Simulation summary

| formula | case | theory | remark | excess specific resistance relative to the clean boundary [fΩ m²] | resistance-area product [fΩ m²] | mean probability of electron backscattering into the (3 4̄ 0) grain for incidence from that grain [%] | mean probability of electron backscattering into the (2 1̄1 10) grain for incidence from that grain [%] | Landauer conductance divided by cross-sectional area [×10¹⁵ S/m²] |
|---|---|---|---|---|---|---|---|---|
| bcc Mo asymmetric Σ75 (3 4̄ 0)/(2 1̄1 10) GB, 52.2° misorientation, with interstitial O | site ranked 11 of 142 from the most stable by a learned potential, 0.67 solute atoms per nm² | PBEsol + Landauer transport | the same calculation in r2SCAN missed its lab check on pure metals' clean boundaries | 0.056 | 0.962 | 54.2 | 53.6 | 0.5604 |